Simulation summary

[harmonic transition-state theory on optB88-vdW//rev-vdW-DF2] reaction Ru(C6H6)(chd)* → Ru(cyclo[CH2CHCHCHCHCH])(C6H6)* + H* on Ru(0001) precovered with 3.8 NH per nm², 1.59 nm² cell, chd: 1,3-cyclohexadiene (remark: the same calculation in rev-vdW-DF2 missed its lab check on clean surfaces' barriers; any barrier to entering the layer is left out; may be too fast, as any rise to the separated fragments isn't counted): log10 of the unblocked reaction probability per gas-surface encounter at 300 °C (no blocking by the layer) = -3.8
[harmonic transition-state theory on RPBE//rev-vdW-DF2] the reaction CH3OH* → CH2OH* + H* on Mo(110) precovered with 10.7 F per nm², 1.12 nm² cell (remark: the layer has a lower arrangement that the search missed; the barrier may be too high, as the path starts above the reactants' lowest state; counts from the reactant's rearranged layer; the top may be too high, as its layer is in a higher form than the reactant's; any barrier to entering the layer is left out): log10 of the unblocked reaction probability per gas-surface encounter at 300 °C (no blocking by the layer) = -15.7
[harmonic transition-state theory on RPBE//rev-vdW-DF2] reaction AlH3(N(CH3)3)* → AlH3* + N(CH3)3* on Al/Sc-terminated Al3Sc(111) precovered with 10.3 Sc per nm², slab cell with a surface area of 1.16 nm² (remark: may be too fast, as any rise to the separated fragments isn't counted; further bonds break past the saddle): log₁₀ of the surface reaction probability per collision from the gas phase at 300 °C = 0.0
[harmonic transition-state theory on rev-vdW-DF2] reaction HCl* → Cl* + H* on Si-terminated C54-TiSi2(111) precovered with 10.3 Cl per nm², slab cell with a surface area of 1.36 nm² (remark: this method missed its lab check on clean surfaces' barriers; the layer has a lower arrangement that the search missed; the surface itself rearranges; counts from the reactant's rearranged layer; may include a further rebuilding of the surface; the saddle is mainly another motion than the bond's breaking): log10 of the unblocked reaction probability per gas-surface encounter at 300 °C (no blocking by the layer) = -6.9
[harmonic transition-state theory on RPBE//rev-vdW-DF2] dissociation of adsorbed AlH(CH3)2 into adsorbed Al(CH3)2 and H on CO-precovered Al/Ni-terminated NiAl(110) (8.5 CO/nm²), slab cell with a surface area of 0.94 nm² (remark: any barrier to entering the layer is left out): log10 of the unblocked reaction probability per gas-surface encounter at 300 °C (no blocking by the layer) = -13.2
[harmonic transition-state theory on optB88-vdW//rev-vdW-DF2] Al(acac)I2* → Al(acac)I* + I* on the Al/Rh-terminated RhAl(110) surface, acac: acetylacetonate (remark: the same calculation in rev-vdW-DF2 missed its lab check on barriers; the barrier may be too low, as DFT didn't follow the whole path): log₁₀ of the surface reaction probability per collision from the gas phase at 300 °C = 0.0
[harmonic transition-state theory on rev-vdW-DF2] the reaction Rh(acac)3* → Rh(CH3C(O)CHC(CH2)O)(acac)2* + H* on Rh(111) precovered with 0.6 acac per nm², 1.57 nm² cell, acac: acetylacetonate (remark: this method missed its lab check on clean surfaces' barriers; any barrier to entering the layer is left out; may be too fast, as any rise to the separated fragments isn't counted): log10 of the unblocked reaction probability per gas-surface encounter at 300 °C (no blocking by the layer) = 0.0
[harmonic transition-state theory on RPBE//rev-vdW-DF2] dissociation of adsorbed SiH3OC(CH3)(CHC(CH3)(O)) into acac* and SiH3* on Ir(211), acac: acetylacetonate (remark: the path may rise further; the barrier may be far too high, as the path may not begin at the reactant's lowest pose; it probably has a faster way to split; only an estimate, as no saddle converged; a reactant or product has no intact minimum; further bonds break past the saddle): log₁₀ of the surface reaction probability per collision from the gas phase at 300 °C = -0.6